When Sr2GaAsN (space group P21/m, monoclinic) is calculated with DFT (r2SCAN), the saturation magnetisation μ_0M_s is 0.040 T and the P(EF) is -34 %.
We ran r2SCAN+rVV10 on BaAuS6 (space group P-1, triclinic) and found that its elastic constant C45 is 2.8 GPa, its elastic constant C46 is 0.6 GPa and its elastic constant C56 is 2.5 GPa.
We ran r2SCAN+rVV10 on K3Na3SnBr8 (space group R-3m, rhombohedral) and found that its distance between the nearest sodium and bromine atoms is 2.98 Å, its distance between the nearest tin and bromine atoms is 2.99 Å and its distance between the nearest potassium and bromine atoms is 3.23 Å.
When V3Co4Zn (space group P4/mmm, tetragonal) is calculated with DFT (r2SCAN), the electron occupation of the 3d subshell per vanadium atom is 4.0, the V 3d-band center vs. EF (occupied states) is -2.16 eV, the electron occupation of the 3d subshell per cobalt atom is 7.8, the Co 3d-band center vs. EF (occupied states) is -2.41 eV, the electron occupation of the 3d subshell per zinc atom is 9.9 and the Zn 3d-band center vs. EF (occupied states) is -7.18 eV.
When MgIn2Ga2 (space group P4/mbm, tetragonal) is calculated with DFT (r2SCAN), the 5s-projected local density of states at the Fermi level per eV per indium atom is 0.15, the 5p-projected local density of states at the Fermi level per eV per indium atom is 0.34, the 4s-projected local density of states at the Fermi level per eV per gallium atom is 0.090 and the 4p-projected local density of states at the Fermi level per eV per gallium atom is 0.38.
We ran r2SCAN+SOC on Hg3HfSe2Cl6 (space group P21/c, monoclinic) and found that its energy separation of the spin-split valence bands is 0.00 meV, its valence-band spin-splitting coefficient α is 0.00 eV Å, its spin splitting ΔCB is 0.00 meV and its linear spin-splitting coefficient of the conduction band is 0.00 eV Å.
We ran DFT (r2SCAN) on Pd3BBi (space group Pm-3m, cubic) and found that its R(450 nm) is 61 %, its R(550 nm) is 55 %, its R(633 nm) is 41 % and its R(650 nm) is 39 %.
When Ba8Bi5F (space group I-4, tetragonal) is calculated with hybrid DFT (HSE06), the theoretical minimum direct band gap is 0.87 eV, the theoretical band gap with SOC is 0.42 eV and the theoretical direct band gap with SOC is 0.42 eV.
When Ba5S4I (space group C2/m) is calculated with r2SCAN+rVV10, the E_form is -2.28 eV atom⁻¹.
We ran DFT (r2SCAN) on Nd6IrO12 (space group R-3, rhombohedral) and found that its V/N is 15.2 Å³/atom.
When UNpMnFe (space group F-43m, cubic) is calculated with DFT (r2SCAN), the L* value is 84, the a* (CIELAB colour) is 0.00, the CIELAB b* is 4 and the chroma (C*ab) is 4.
We ran DFT (r2SCAN) on Ta2W5Mo (space group Pbam) and found that its distance between the nearest tantalum and molybdenum atoms is 2.75 Å and its W–W nearest-neighbor distance is 2.76 Å.